First-principles data

RPBE//r2SCAN+rVV10 predicts that the reaction SiH4(g) → SiH3* + H* (dissociative adsorption; SiH3 goes to the As atom and H to the Ga atom) at a threefold atom at the trench's edge and the dimer atom that it bears (bare Ga and bare As) on clean GaAs(001)-β2(2×4) (2.55 nm² cell) (remark: r2SCAN+rVV10 missed its lab check on barriers) has an activation barrier relative to the adsorbed state of 1.06 eV, an E_TS relative to separated reactants of 1.18 eV, a reverse barrier of 1.29 eV and an overall barrier height, largest energy difference between any state and a later, higher one of 1.18 eV.